Calculated properties

r2SCAN on HSE06 geometries gives Ga on Mg's site next to a vacancy of Mg in MgO [Fm-3m] (charge +1, spin 1, about C2v symmetry, nucleus: Mg with 6 O at 2.04 to 2.15 Å, 2.15 Å from the atom with the most spin, mean of 4 alike) (remark: the isotropic part lacks core polarization) a ²⁵Mg Fermi contact term a_iso of 1.20 MHz and a ²⁵Mg axial hyperfine parameter b (A∥ = a + 2b) of -0.06 MHz.